Task: estimate the hybrid DFT (HSE06) result for a (010) slab of CN [Pnnm] (15.8 Å thick) (remark: doubtful).
Answer: WF 4.25 eV

Q: What does TM give for a (100) slab of RhIr₂Fe [I4/mmm] (3.8 Å thick)?
A: The WF is 5.12 eV.